DFT results

DD-PBE0 on HSE06 geometries gives Li on Ga's site next to P on N's site in wurtzite GaN (P63mc) (charge -1, spin 1/2, about C3v symmetry, nucleus: Ga with 4 N at 1.89 to 1.97 Å, 3.62 Å from the atom with the most spin, mean of 6 alike) a nuclear quadrupole coupling constant (NQCC) of gallium-69 of -19.9 MHz and a site spin magnetisation (Voronoi-cell integration) of -0.001 electrons.